Computed values

## ZrBaSb2O8 [P-3m1, trigonal]
GGA-PBEsol results
formation energy from the elements: -2.08 eV/atom

## HfFe5 intermetallic [F-43m, cubic], at p = 5 GPa
PET-OMat-S (machine-learned potential) results
remark: without LO-TO splitting
ω_max(Γ): 407 cm-1